{"formula": "LaY2Ta3O12", "sg": "C2/c", "xc": "r2SCAN meta-GGA", "compression modulus [GPa]": 152}